First-principles data

Calculations on tetragonal AuPb2Sn (space group No. 121) with r2SCAN+rVV10 yield a ΔEf of -0.05 eV atom⁻¹.
With r²SCAN, we obtain for orthorhombic Ca2Ga2S5 (space group No. 61) a bulk modulus B0 of 43 GPa.
With r2SCAN+rVV10, we obtain for rhombohedral Sn3Te4 (space group No. 166) a thermal-conductivity-weighted median phonon mean free path at 300 K from r2SCAN BTE calculations of 18.3 nm and a relative weight of four-phonon processes in the scattering of heat-conducting phonons at 300 K (r2SCAN Boltzmann transport) of 8.7 %.
Calculations on SrSn3 (space group R-3m) with Ziman's formula (on r2SCAN's electron-phonon coupling, with PBEsol's spin-orbit correction) yield a (1/ρ)(dρ/dT) of the phonon-limited resistivity at 300 K in r2SCAN with any SOC correction of 0.340 % per K.
Calculations on trigonal Mg2ZnAs2 (space group No. 156) with Boltzmann equation in r2SCAN yield a proportion of κL due to wave-like phonon tunnelling at 300 K (Boltzmann equation, r2SCAN) of 11.92 %, a ratio of largest to smallest principal lattice thermal conductivity at 300 K from the phonon Boltzmann equation at the r²SCAN level of 1.72, a lattice contribution to the thermal conductivity along the least conducting axis at 300 K, calculated by solving the BTE with the r²SCAN functional of 1.21 W/m·K, a mean phonon Γ/ω at 300 K (r2SCAN BTE) of 4.09 % and a mean phonon thermal conductivity at 300 K calculated with the r2SCAN functional of 1.78 W/m·K.
With r2SCAN+U+rVV10, we obtain for monoclinic Sr4Cu2O7 (space group No. 14) a shear modulus μ of 62 GPa and a Young's modulus of 156 GPa.
With r2SCAN+rVV10, we obtain for triclinic GeSbS (space group No. 2) a density of 4.60 g cm⁻³, a ΔE vs. competing phases of 79 meV/atom and a cohesive energy per atom of 3.43 eV atom⁻¹.
With r²SCAN, we obtain for rhombohedral PbSnTe2 (space group No. 166) a V/N of 33.7 A^3/atom.
Calculations on tetragonal Ta4W (space group No. 87) with PBEsol yield a density of 17.50 g cm⁻³, a ΔE vs. competing phases of 0 meV/atom and a density of states at the Fermi level of 1.05 per eV per atom.
Calculations on hcp magnesium metal with r²SCAN yield a ΔEf of 0.00 eV atom⁻¹.
Calculations on the (0001) face of rhombohedral HfBr (space group No. 166) with r2SCAN+D4 yield a work function φ of 2.99 eV.
Experiment gives V2O5 (orthorhombic, Pmmn) a density of 3.36 g/cm³. With r2SCAN+D4, we obtain for beta-vanadia a density of 3.82 g cm⁻³ and a ΔE vs. competing phases of 24 meV/atom.